Simulation summary

HfSSe in No. 156, at a pressure of 6 GPa; r²SCAN+D3(BJ); change in volume -11.31 %
Ga2TeS in P63mc, at 3 GPa; HSE06+D3; change in volume -9.562 %
ordered Ga0.5Al0.5BN2 in No. 160, at a pressure of 3 GPa; r2SCAN; change in volume -1.142 %
GeS2 in No. 122, at a pressure of 6 GPa; r2SCAN; change in volume -16.40 %